Simulation summary

At the transition-state theory on r²SCAN+rVV10 level, the reaction MoO2Cl2 → MoO2Cl2* (between the inhibitors) at a full inhibitor layer of butanal (bound by butanal → C4H7O* + ½ H2; 5.9 per nm²) on clean (110) facet of Mo (1.54 nm² surface unit cell, gas-phase pressure of 10 Pa) (remark: not checked against measurements; from a constrained structure, not a true saddle; other bonds change too; the adsorbed precursor is ionized, so this holds only at about one per cell; the top may be a constrained point on the way into the layer; with estimated vibrations) shows a base-10 logarithm of the per-site net rate in s⁻¹ at 250 °C, assuming no competing reactions of -6.5, a base-10 logarithm of the per-site net rate in s⁻¹ at 400 °C, assuming no competing reactions of -5.3 and a base-10 logarithm of the per-site net rate in s⁻¹ at 550 °C, assuming no competing reactions of -4.4.
According to rev-vdW-DF2, one Ag atom on a free-standing trigonal-prismatic (1H) TaS$_{2}$ monolayer lacking one S atom in the upper face and the S atom directly beneath it (relaxed adsorption geometry) has a Bader charge on the Ag atom of -0.09 e, a Hirshfeld moment on Ag of 0.03 Bohr magnetons, a net magnetic moment (spin) of 1.25 Bohr magnetons and a nearest-neighbour Ag–Ta distance of 2.84 angstrom.
At the rev-vdW-DF2 level, the reaction Ru(tmm)(CO)3* + O* → Ru(CO)3* + CH2C(CH2)CH2O* on Ru(10-15) (tmm: trimethylenemethane) (remark: this method puts whole depositions too far uphill) shows a reaction energy E$_{rxn}$, non-interacting separate adsorbates of 0.36 eV.
At the r²SCAN+rVV10 level, non-polar orthorhombic (Pbcn) Hf0.5Zr0.5O2 with Ce on 6.25% of the cation sites (clamped to the polar phase's (111) plane at +3% biaxial strain, in its own lowest orientation, one quasi-random Hf15Zr15Ce2O64 cell) (remark: not checked against measurements) shows a shortest cell edge in the pseudocubic setting of 5.082 angstrom, an intermediate-length cell edge in the pseudocubic setting of 5.232 angstrom and a longest cell edge in the pseudocubic setting of 5.567 angstrom.
At the r2SCAN level, a nearest-neighbor Al$_\text{Ga}$–Vac$_\text{O}$ pair in GaInO$_{4}$Zn [P2/m] (row-ordered Ga/Zn, charge state 0, at the O site coordinated by 2 Ga (1.88–2.15 Å) and 2 Zn (1.97 Å)) (remark: such values missed their lab check) shows an initial-state chemical shift of the oxygen 1s binding energy for one atom 1.8 Å from the centre of the defect, referenced to the perfect lattice of -0.09 eV, an initial-state O 1s core-level shift (CLS) in binding energy vs. pristine bulk, mean over 2 atoms 1.9 Å from the defect centre of 0.11 eV, an initial-state chemical shift of the oxygen 1s binding energy for one atom 3.0 Å from the centre of the defect, referenced to the perfect lattice of 0.02 eV, an initial-state ΔE$_{B}$(O 1s) w.r.t. perfect crystal (avg. of 2 atoms at r = 3.4 Å from defect center, lower-valued of 2 site types at this r) of -0.08 eV, an O 1s BE(defective) − BE(pristine), initial state only, 2-atom mean for the higher-valued of 2 kinds of site at 3.4 Å from the defect centre of 0.03 eV and an initial-state chemical shift of the oxygen 1s binding energy for one atom 4.0 Å from the centre of the defect, referenced to the perfect lattice of -0.11 eV.
At the harmonic transition-state theory on optB88-vdW//rev-vdW-DF2 level, the dissociation of SiF$_{2}$CH$_{3}$* into SiFCH$_{3}$* and F* on Si-terminated hexagonal MoSi$_{2}$(10$\bar{1}$1) (remark: the same calculation in rev-vdW-DF2 missed its lab check on barriers; no saddle was found on the path) shows a log10 of the forward rate constant in s⁻¹ at 200 °C of 13.0, a log10 of the forward rate constant in s⁻¹ at 300 °C of 13.1, a log10 of the forward rate constant in s⁻¹ at 400 °C of 13.1 and a base-10 logarithm of the per-site reverse rate constant in s⁻¹ at 300 °C and unit coverages of 11.7.
According to r²SCAN+rVV10, a short-circuited Al(111)/wurtzite Al$_{0.67}$Sc$_{0.33}$N(0001)/Al(111) capacitor (8 cation planes thick, ordered alloy with zigzag chains of the rarer cation, fcc Al strained to fit the film, abrupt single-domain model, with 1 N removed and 1 O added for each outermost cation at its top interface, polarized toward the top interface) (remark: the same calculation in HSE06 missed its lab check; an electrode reconstructed; carriers spilled into the film in r2SCAN+rVV10, so barriers and fields reflect a pinned band edge, not the interface) has an n-type SBH (polarization away from the interface) of 0.70 eV, a φ$_{Bn}$ at the interface where P points from the film into the electrode of -0.47 eV, an E$_{F}$ − E$_{V}$ at the interface that the polarisation points away from of 2.30 eV and a depth of the valence-band maximum below the electrode Fermi level (P toward the interface) of 3.48 eV.
According to RPBE//rev-vdW-DF2, the reaction Ni(dmap)2* → Ni(CH3N(CH2)CH2CH(CH3)O)(dmap)* + H* on Ni-terminated δ-Ni2Si(100) (axes b < a < c) (dmap: 1-dimethylamino-2-propoxide) has a forward barrier E$_{a}$,fwd, referenced to the adsorbed reactant of 1.22 eV and a transition-state energy referenced to the vapor-phase reactant of 0.85 eV.
According to harmonic transition-state theory on r²SCAN+rVV10//rev-vdW-DF2, the step in which adsorbed H$_{2}$O and adsorbed Cl react to give adsorbed HCl and adsorbed OH on Ir(111) (remark: the same calculation in rev-vdW-DF2 missed its lab check on barriers) has a log10 of the forward rate constant in s⁻¹ at 200 °C, per site at unit coverages of -3.2, a log10 of the forward rate constant in s⁻¹ at 300 °C, per site at unit coverages of -0.3, a log10 of the forward rate constant in s⁻¹ at 400 °C, per site at unit coverages of 1.7 and a base-10 logarithm of the per-site reverse rate constant in s⁻¹ at 300 °C and unit coverages of 11.8.
At the a collision-limit estimate on PBE0-D3(BJ) level, the gas-phase reaction B(NEt2)3 → B(NEt2)2 + NEt2 (remark: not checked against measurements) shows a log10 of an upper bound on the high-pressure rate constant in s⁻¹ at 200 °C of -25.2, a log10 of an upper bound on the high-pressure rate constant in s⁻¹ at 300 °C of -16.9 and a log10 of an upper bound on the high-pressure rate constant in s⁻¹ at 400 °C of -11.1.
According to LAK on r²SCAN geometries, an In atom (bonded to 6 O; 3.74 Å from the defect) at an O vacancy (charge +2; the missing O was bonded to 3 Ga; nearest metals Ga at 2.0 Å, Ga at 2.1 Å, Ga at 2.2 Å, Zn at 2.7 Å and Zn at 3.1 Å) in amorphous In-Ga-Zn-O (In:Ga:Zn = 1:2:1) (remark: such values missed their lab check, which had only other elements; a learned potential made the glass) has a ¹¹⁵In nuclear quadrupole coupling constant (C_Q) of 176 MHz.
At the rev-vdW-DF2 level, an antiparallel bilayer of GaSe in AbbA BaaB stacking (stacking sequence read from the bottom up, capital letters denote anions) (remark: not checked against measurements) shows a rigid-layer shear mode frequency of 12.5 cm^-1 and a layer-breathing phonon frequency with the layers treated as rigid of 25.5 cm^-1.